DFT results

| crystal | case | theory | remark | quadrupole coupling C_Q of ⁷¹Ga [MHz] | field-gradient asymmetry η |
|---|---|---|---|---|---|
| InGaZnO4 in the amorphous state | Ga atom (bonded to 5 O; 3.93 Å from the defect) at interstitial H (charge -1; as a hydroxyl; nearest metals In at 2.5 Å, Ga at 2.6 Å, Ga at 2.7 Å, In at 2.8 Å and Ga at 2.9 Å) | DFT (r2SCAN) | such values missed their lab check; a learned potential made the glass; metals trap two of the electrons, and in HSE06 such forms are almost never as stable as charge +1 | -23.3 | 0.88 |